DFT results

Q: What does band alignment (HSE06, as a correction to r²SCAN+rVV10) give for a (010) slab of Zn2AsI [No. 33] (against: water)?
A: The margin for making hydrogen at pH 7 by HSE06 is 0.59 eV, the margin for making oxygen at pH 7 by HSE06 is 0.50 eV and the limiting margin for splitting neutral water by HSE06 is 0.50 eV.

Task: estimate the HSE06 result for BaSr2ONF [No. 62] (no spin).
Answer: calculated least direct gap 2.47 eV and density 5.10 g/cm³

Q: What does r2SCAN give for Ba3HfO5 [No. 38]?
A: The hole self-trapping energy is 0.60 eV and the depth of the self-trapped hole's level is 1.53 eV.

Task: estimate the r2SCAN result for LiTi3O4 [No. 38].
Answer: net moment 0.00 μB per atom

Task: estimate the r²SCAN+rVV10 result for Mg9Sb2AsN3 [P4/mmm].
Answer: shear modulus 73 GPa and Young's modulus 172 GPa

Task: estimate the r²SCAN+rVV10 result for Sc2GeSe4 [No. 227].
Answer: density 4.46 g/cm³, energy above competing phases 88 meV/atom and cohesive energy 4.72 eV/atom

Q: What does r2SCAN give for a (010) slab of La2Hg5Sn3 [No. 65]?
A: The work function is 3.93 eV.

Q: What does r2SCAN give for Sc8ThSi2S9 [No. 12]?
A: The bulk modulus is 74 GPa.

Q: What does r2SCAN give for SrV2O4 [No. 59]?
A: The volume is 12.7 Å³ per atom.

Q: What does HSE06 give for KPd2GaSe4 [P4/nmm]?
A: The calculated least direct gap is 1.42 eV, the calculated band gap with spin-orbit coupling is 1.10 eV, the density is 4.93 g/cm³ and the energy above competing phases is 102 meV/atom.

Task: estimate the r2SCAN result for Zr2Al5Ge [No. 65].
Answer: shear modulus 93 GPa and Young's modulus 219 GPa

Task: estimate the r2SCAN result for MgNiInRhO6 [No. 146].
Answer: energy of formation -1.53 eV per atom